{"formula": "W3Nb2MoRu3Ni3", "sg": "P-1, triclinic", "xc": "DFT-HSE06", "energy of mixing ΔE_mix (reference states: WMoRuNi and WNbRuNi, both in space group Pmmm) [meV/atom]": -6.828}